Computed values

compound	case	functional	remark	result
hexagonal boron nitride	vacancy–nitrogen complex (VB–NB), at the measured lattice, charge -2, spin 1/2, about C1 symmetry, nucleus: B with 3 N at 1.43 to 1.48 Å, 2.39 Å from the atom with the most spin	HSE06 hybrid DFT	in a test radical the isotropic part was over 25% off the all-electron value	a_iso(¹¹B) -1.95 MHz; axial part b of the boron-11 hyperfine tensor (where A∥ = a + 2b) 5.14 MHz
diamond (carbon)	osmium on a lattice site (OsC), charge -1, spin 1/2, about C3v symmetry, nucleus: C with 3 C at 1.50 Å and 1 Os at 1.82 Å, 1.82 Å from the atom with the most spin	DD-PBE0 on HSE06 geometries	-	¹³C Fermi contact term a 72.9 MHz; b(¹³C) (where A∥ = a + 2b) 21.4 MHz; spin density integrated over the atom's Voronoi cell 0.176 electrons
SiH3SiH2SiH2 adsorbed on Si-terminated PtSi(011) (axes b < a < c) precovered with 3.8 CH3 per nm²	1.58 nm² cell	r2SCAN+rVV10//rev-vdW-DF2	the same calculation in rev-vdW-DF2 missed its lab check on clean surfaces	E_f (vs. SiH4(g), H2(g)) -1.18 eV; adsorption energy relative to that on the clean surface (positive = destabilized) 0.02 eV
amorphous Hf2Si2O5N2	one H2O molecule	PBE0-D3(BJ) on r2SCAN+rVV10 geometries	not checked against measurements; a learned potential made the glass; for the intact gas, which may also react with the glass; may be too low, as a cell with no path isn't counted; in some cells the gas reacts beyond the saddle, or a lower path may be missing	gas permeation barrier, taken as the maximum insertion energy along the easiest path through the glass with respect to the free gas (median of 4 supercells) 1.89 eV; median Ea for diffusion (highest transition state on the easiest route through the glass vs. the most stable site, n = 4 cells) 2.93 eV